DFT results

compound, symmetry, case, theory, electron affinity [eV]
Ta2Co2AlSb, I-42d, "(101) surface, ending in TaSb over Co and TaAl, from the bulk band edges", HSE, 3.4